Calculated properties

Crystal, Case, Method, Remark, Stable charge q between the valence and conduction band edges of a-In2O3 [e]
Sn on In's site near the interface of amorphous HfO2 on amorphous In2O3, 6.6 Å into the amorphous In2O3 from interface 1, HISS, one site in one model; shallow levels aren't counted, 1